Rb2LaNb2O7 (Cmcm, #63), structure relaxed with r2SCAN, axes chosen so that a > b > c / HSE06 + Boltzmann transport with a constant mean free path (remark: not checked against measurements) / transverse Lorentz-force magnetoresistance Δρ/ρ (mean over three axes, B × MFP = 100 T nm): 0.49 % / transverse Lorentz-force magnetoresistance Δρ/ρ (mean over three axes, B × MFP = 1000 T nm): 30 % / longitudinal Lorentz-force magnetoresistance Δρ/ρ0 (three-axis mean, B × mean free path = 100 T nm): 0.046 % / longitudinal Lorentz-force magnetoresistance Δρ/ρ0 (three-axis mean, B × mean free path = 1000 T nm): 1.3 %
step from cyclo[C(CHC)CHCHCHCH]* and O* (initial state) to cyclo[C(CC)CHCHCHCH]* and OH* (final state) on the Mo(110) facet / harmonic transition-state theory on RPBE//rev-vdW-DF2 / log10 of the forward rate constant in site⁻¹ s⁻¹ at 200 °C and unit coverages: -6.0 / log10 of the forward rate constant in site⁻¹ s⁻¹ at 300 °C and unit coverages: -2.6 / log10 of the forward rate constant in site⁻¹ s⁻¹ at 400 °C and unit coverages: -0.2 / log10 of the reverse rate constant in s⁻¹ at 300 °C, per site at unit coverages: 5.5
monoclinic P21/c HfO2 with 6.25% cation-site Fe doping and 1.56% of O sites vacant for charge compensation, σ = 0, single SQS configuration, Hf30Fe2O63 / DFT-PBEsol (remark: not checked against measurements) / average high-frequency dielectric constant ε∞: 5.11
wurtzite ZnO, stress-free, uniform polarization reversal through the layered hexagonal structure / DFT-r2SCAN (remark: not checked against measurements) / ferroelectric switching energy barrier: 118.8 meV per formula unit